Compound; Space group; Method; Total (electronic + ionic) dielectric constant
cubic cobalt antimony sulfide; #198; r2SCAN; 26.7